First-principles data

| Formula | Space group | Theory | Magnetic moment [Bohr magnetons per atom] |
|---|---|---|---|
| CrSi4NbN6 | P-3m1 | HSEsol | 0.39 |
| AgGdS$_2$ | R3m | DFT (PBE) | 1.75 |